HSE06 predicts that the (010) surface of HgZn4SeTe4 in Cm (8.6 Å film) has a theoretical electronic band gap of 2.3 eV.
r2SCAN+D3(BJ)-ATM gives a (11-20)-oriented surface of C2SSiTi4 in P-6m2 (4.6 Å film) a theoretical electronic band gap of 0.0 eV.
r²SCAN gives a (100)-oriented surface of PPdSr in I41md (6.3 Å film) a theoretical electronic band gap of 0.0 eV.
r²SCAN gives a (10-10) surface slab of Mo2Zn (about 12 Å thick ({211} on the underlying cubic axes), with W for the outermost Mo) a theoretical electronic band gap of 0.0 eV.
PBEsol predicts that a (010)-oriented surface of MgTe2 in Pnnm (7.0 Å film) has a theoretical electronic band gap of 0.7 eV.
HISS predicts that an ultrathin sheet of Bi2SbScSe6 in Cm (2 layers) has a theoretical electronic band gap of 1.1 eV.
PBEsol gives MoTa5V4 in Cm a theoretical electronic band gap of 0.0 eV.
HSE12s gives a (110)-oriented surface of Fe5PdPt4 in P2/m (9.2 Å film) a theoretical electronic band gap of 0.0 eV.